Computed values

crystal; symmetry; case; method; remark; share of antisites at 1000 K by a learned potential's cluster expansion, scaled to DFT [%]; ordering energy by a learned potential's cluster expansion, scaled to DFT [meV per atom]
LiSn2Te3; Immm; pair: Li Sn; PET-MAD, in a cluster expansion on structures that the potential relaxed and DFT didn't; not scaled to DFT; 66.7; 5